{"compound": "NdUBr6", "space_group": "Amm2", "method": "r²SCAN+rVV10", "formation energy [eV per atom]": -2.0}
{"compound": "Li3Ni4FeO8", "space_group": "P-1", "method": "r²SCAN+U shifted to the HSE06 gap", "refractive index at long wavelengths": 2.33, "electronic permittivity": 5.42, "refractive index at 589 nm": 2.67, "birefringence at long wavelengths": 0.211, "birefringence at 589 nm": 0.273, "onset of direct absorption at 1 per μm [eV]": 2.24}